First-principles data

PBEsol0 gives Ge2Pt2STe in #4 an energy of mixing ΔE_mix (reference states: PtGeTe and PtGeS, both in space group P213) of 72.38 meV per atom.